DFT results

Crystal  Space group  System  Theory  CO adsorption energy (RPA) [eV]
Ti4BN2(001) slab  Cmcm  -  RPA, on RPBE's structures  -2.62
La2Ru3Ge5  Ibam  (110) surface  RPA, on RPBE's structures  -2.26